r²SCAN+rVV10 predicts that the reaction Si-CH3 + H2S → Si-SH + CH4 of one molecule with one Si-CH3 bond in amorphous Si$_{36}$N$_{22}$C$_{28}$H$_{54}$ (SiCN:H, [H] = 39 at.%) (at one 1.85 Å bond picked as typical, with the attacked Si bonded to 1 H, 2 N and 1 C, and the leaving C to 3 H and 1 Si at angles of 110°, 111° and 111° to the bond, in the product) (remark: the glass is a bond-switching model) has a d(Si–S) between the attacked atom and the S from the molecule of 2.13 Å.
r²SCAN+rVV10 predicts that the reaction Si-H + H2S → Si-SH + H2 of one molecule with one Si-H bond in a-SiN:H with 20 at.% H (Si$_{44}$N$_{62}$H$_{26}$ model) (at one 1.48 Å bond picked as typical, with the attacked Si bonded to 2 H and 2 N, and the leaving H to 1 Si, in the product) (remark: the glass is a bond-switching model) has a d(Si–S) between the attacked atom and the S from the molecule of 2.12 Å.